Calculated properties

Crystal & System & Theory & Remark & Initial-state O 1s core-level binding energy shift relative to the O average in the defect-free film [eV] & ΔE$_{B}$(O 1s, initial state) with respect to the same site in the defect-free cell [eV] \\
\hline
InGaZnO$_{4}$ with an amorphous structure & O atom (bonded to 1 In and 2 Ga; 3.07 Å from the defect) at an O vacancy holding two H (charge 0; as two H on metals; the missing O was bonded to 2 Ga and 1 Zn; nearest metals Ga at 1.7 Å, Ga at 1.9 Å, Zn at 2.0 Å, Zn at 3.8 Å and In at 3.9 Å) & r²SCAN & not checked against measurements; a learned potential made the glass; with the core hole its sign may differ & 0.44 & 0.08 \\